Simulation summary

Q: What does rigid-ion Morse (force field) give for Si2GeO6 (No. 5) (+3% biaxial strain in the (001) plane, other dimensions held)?
A: The strain energy is 5.401 meV/atom and the half-trace of the in-plane stress tensor (compression negative) is 1.968 GPa.

Task: estimate the DFT-PBEsol result for ZnCdSSe (No. 26) (+2.4% uniaxial strain along [010], other dimensions held).
Answer: strain energy 3.453 meV/atom and uniaxial stress σ (positive in tension) 2.205 GPa

Task: estimate the DFT (r2SCAN) result for SnGe3Te4 (No. 12) (-3.6% uniaxial strain along [100], other dimensions held).
Answer: strain energy 10.56 meV/atom and uniaxial stress σ (positive in tension) -3.291 GPa

Task: estimate the ADP (force field) result for Nb3Zr (No. 65) (-1.2% biaxial strain in the (001) plane) (remark: doubtful: it relaxed to a cell whose proportions differ from the given one's by over 8%).
Answer: strain energy 3.607 meV/atom and half-trace of the in-plane stress tensor (compression negative) -2.525 GPa

Task: estimate the PET-MAD-S 1.6 (machine-learned potential) result for Cu2Sr2SiGe (No. 25) (-1% biaxial strain in the (001) plane).
Answer: strain energy 1.356 meV/atom and half-trace of the in-plane stress tensor (compression negative) -0.948 GPa

Q: What does PET-OMat-S (machine-learned potential) give for In2GaAl2P5 (Cm) (-2% biaxial strain in the (010) plane)?
A: The strain energy is 8.306 meV/atom and the half-trace of the in-plane stress tensor (compression negative) is -2.982 GPa.

Q: What does PET-OMAD-S (machine-learned potential) give for Ga2ZnRuSc4 (No. 166) (-1.5% uniaxial strain along [0001])?
A: The strain energy is 2.301 meV/atom and the uniaxial stress σ (positive in tension) is -2.844 GPa.

Q: What does PET-OMAD-S (machine-learned potential) give for NbTaAsP (No. 44) (-3.6% biaxial strain in the (010) plane)?
A: The strain energy is 34.87 meV/atom and the half-trace of the in-plane stress tensor (compression negative) is -9.980 GPa.

Task: estimate the rigid-ion Morse (force field) result for Sr2ZrTiO6 (I4/m) (-1.5% uniaxial strain along [110]).
Answer: strain energy 2.018 meV/atom and uniaxial stress σ (positive in tension) -3.352 GPa

Task: estimate the DFT-PBE result for SnSi5Ge6 (C2) (+2% biaxial strain in the (010) plane, other dimensions held).
Answer: strain energy 8.885 meV/atom and half-trace of the in-plane stress tensor (compression negative) 2.927 GPa

Task: estimate the DFT-PBEsol result for a sheet of Hf2Pt2Se3S5 (+3% biaxial strain in its plane) (remark: doubtful).
Answer: strain energy 15.26 meV/atom

Task: estimate the PET-OMAD-S (machine-learned potential) result for hcp copper (No. 194) (+1% biaxial strain in the (0001) plane).
Answer: strain energy 2.064 meV/atom and half-trace of the in-plane stress tensor (compression negative) 2.823 GPa

Task: estimate the GFN1-xTB (tight binding) result for rutile titanium(IV) oxide (+1.5% biaxial strain in the (001) plane, other dimensions held).
Answer: strain energy 3.637 meV/atom and half-trace of the in-plane stress tensor (compression negative) 4.006 GPa

Task: estimate the PET-OMAD-S (machine-learned potential) result for PbCs4Cl6 (No. 167) (-2.4% biaxial strain in the (11-20) plane, other dimensions held).
Answer: strain energy 4.894 meV/atom and half-trace of the in-plane stress tensor (compression negative) -0.957 GPa

Q: What does DFT-PBEsol give for Ga2CuInO4 (No. 187) (+2.25% shear strain between [0001] and [11-20])?
A: The strain energy is 0.685 meV/atom and the shear stress σ_s is 0.836 GPa.

Q: What does MACE-MPA-0 (machine-learned potential) give for SnGe4 (R3m) (-1.2% biaxial strain in the (010) plane)?
A: The strain energy is 2.827 meV/atom and the half-trace of the in-plane stress tensor (compression negative) is -1.485 GPa.

Q: What does PBE+D3(BJ) give for SiPBr (No. 46) (+2% uniaxial strain along [001])?
A: The strain energy is 0.330 meV/atom and the uniaxial stress σ (positive in tension) is 0.215 GPa.

Q: What does AM05 give for Ga4InAs5 (No. 44) (-1% biaxial strain in the (001) plane)?
A: The strain energy is 1.602 meV/atom and the half-trace of the in-plane stress tensor (compression negative) is -1.071 GPa.

Q: What does MEAM (force field) give for Ni2CoFe (No. 25) (+2.4% biaxial strain in the (100) plane)?
A: The strain energy is 10.69 meV/atom and the half-trace of the in-plane stress tensor (compression negative) is 6.088 GPa.

Task: estimate the revPBE result for tungstia (WO3) (No. 63) (-3% uniaxial strain along [100]).
Answer: strain energy 6.069 meV/atom and uniaxial stress σ (positive in tension) -4.457 GPa

Task: estimate the PET-OMAD-S+D3(BJ) (machine-learned potential) result for Hf2ZrTiO8 (Pm) (-3.6% uniaxial strain along [001]).
Answer: strain energy 4.782 meV/atom and uniaxial stress σ (positive in tension) -3.476 GPa

Q: What does PET-OMAD-S (machine-learned potential) give for Ti2ZrBa3O9 (No. 99) (+2.25% biaxial strain in the (001) plane)?
A: The strain energy is 11.89 meV/atom and the half-trace of the in-plane stress tensor (compression negative) is 6.400 GPa.

Q: What does EAM (force field) give for NiCo2Pt (No. 156) (-1.6% uniaxial strain along [1-100])?
A: The strain energy is 1.341 meV/atom and the uniaxial stress σ (positive in tension) is -2.262 GPa.

Task: estimate the MACE-MPA-0 (machine-learned potential) result for CdPbSSe (No. 160) (+2% uniaxial strain along [0001]).
Answer: strain energy 1.587 meV/atom and uniaxial stress σ (positive in tension) 1.033 GPa